rev-vdW-DF2 gives COOH on C₂H₅-precovered Ru(101̄5) (5.9 C₂H₅/nm²) (lateral cell area: 1.35 nm²) (remark: the layer rearranges into a higher form than its reference, and a lower one may exist; the layer has a lower arrangement that the search missed; the search may have missed a lower arrangement of the layer) a shortest bond from adsorbate O to surface Ru of 2.19 Å, a shortest bond from adsorbate C to surface Ru of 2.01 Å, a longest O-C bond length within the adsorbate of 1.34 Å and a O-H bond length within the adsorbate of 0.98 Å.